DFT results

## vacant O site in low-density amorphous InGaZnO₄ (mass density 5.53 g/cm³), S5 (168-atom structural model)
r2SCAN + transition-state theory results
remark: a learned potential made the glass; not checked against measurements; corrected for the glass's own relaxation
activation energy of the defect's diffusivity (charge +2, 100 to 400 °C): 1.38 eV
log10 of the diffusivity's Arrhenius prefactor in cm²/s (charge +2, 100 to 400 °C): -1.5